{"formula": "monoclinic zirconium dioxide", "case": "F_{i}–H_{i}, charge +1, spin 1/2, about C1 symmetry, nucleus: Zr with 7 O at 2.07 to 2.24 Å, 2.19 Å from the atom with the most spin", "xc": "DD-PBE0 on HSE06 geometries", "quadrupole coupling eQVzz/h of ⁹¹Zr [MHz]": -33.6, "net spin on the atom (in its Voronoi cell) [electrons]": -0.017}